DFT results

Calculations on Al$_6$IrRhTi (P4mm) with WC yield a density of states within about 0.2 eV of the Fermi level of 0.568 states/eV per atom.

With GAM, we obtain for TiNi2Ge (P63/mmc) (on the lattice of ZrNi2Ge) a density of states within about 0.2 eV of the Fermi level of 0.797 states/eV per atom.